DFT results

Crystal	System	Method	Remark	Result
amorphous HfO<sub>2</sub> with 6.7×10¹⁴ OH/cm²	reaction HfCl4 → HfCl3* + Cl* at a full inhibitor layer of methanethiol (bound by MeSH + OH* → CH3S* + H2O; 3.3 per nm²), less one molecule per cell,, supercell area of 1.19 nm²	r2SCAN+rVV10	not checked against measurements; one patch of a glass that a learned potential made	ΔE<sub>TS</sub> (vs. separated reactants) -0.98 eV; ΔE<sub>TS</sub> = E<sub>TS</sub>(with inhibitor) − E<sub>TS</sub>(without inhibitor), best site on each surface 1.30 eV; reaction energy with the products still adsorbed, referenced to the separated reactants -1.61 eV
(101)-oriented α-cristobalite SiO<sub>2</sub> with single ≡Si–OH groups at a surface concentration of 4.9 nm⁻²	methoxo(methyl)bis(methylcyclopentadienyl)hafnium adsorbed, supercell area of 1.63 nm²	r2SCAN+rVV10	-	shift in the slab cell's dipole moment caused by adsorption (positive end towards vacuum counted as positive) 0.38 e Å; adsorption-energy ZPE correction 0.05 eV; ΔS<sub>ads</sub>^harm at 250 °C, 1 bar -224 J/(mol K)
clean (100)-oriented TiN surface	reaction Ru(EtCp)(NC4H4) → C11H12NRu* + H* (by C-H scission, on the surface's metal atoms; Ru(EtCp)(NC4H4) = (ethylcyclopentadienyl)(pyrrolyl)ruthenium) at a full inhibitor layer of acetic acid (bound by AcOH → C2H3O2* + ½ H2; 5.6 per nm²), less one molecule per cell,, supercell area of 1.78 nm²	r2SCAN+rVV10	not checked against measurements; other bonds change too	reaction energy with the products still adsorbed, referenced to the separated reactants 0.28 eV